DFT results

## molybdenum (Mo) (Im3̄m, no. 229), Ti_Mo-B_i pair, 108-site cell, d_pair = 2.23 Å, 2 host neighbors in common, CN(B–Mo) = 5
RPBE on rescaled r2SCAN geometries results
remark: not checked against measurements; the interaction reaches far, so further shells and periodic images may matter
binding energy (positive if they attract): 0.017 eV